First-principles data

C38-type MnAlGe (100), t$_{film}$ = 3.8 Å
functional: PBE
remark: doubtful: it includes the strain energy of another functional's geometry
surface energy: 1.31 J/m2